First-principles data

PET-OMAD-S (machine-learned potential) predicts that monoclinic Mg4S2SeTe (Cm) has a shear modulus (Hill average) of 39.54 GPa, a Young's modulus (Hill average) of 97.71 GPa, a Poisson's ratio (Hill average) of 0.236, a longitudinal speed of sound in a polycrystal of 5.496 km/s, a transverse speed of sound in a polycrystal of 3.232 km/s and an elastic Debye temperature of 391.8 K.